{"formula": "•As≡Ga3 dangling bond with an added F, near the interface of HfO2 on GaAs(110)", "case": "0.9 Å into GaAs from interface 1 (top (110) face of GaAs, in contact with HfO2)", "xc": "HSE", "remark": "one site in one model; the site was built around H, so may be tight; a lower structure may be missing; the passivant doesn't stay bonded at the defect; the defect moves or rebonds away from this site; not checked against measurements", "F binding energy, EF at the valence band top of GaAs, reference interstitial F 6.7 Å into GaAs, positive when bound [eV]": 1.60, "binding energy of F (positive for bound) referenced to the F interstitial 6.7 Å deep in GaAs, EF at midgap of GaAs [eV]": 1.97, "binding energy of F (positive for bound) referenced to the F interstitial 6.7 Å deep in GaAs, EF at the conduction-band minimum of GaAs [eV]": 1.97}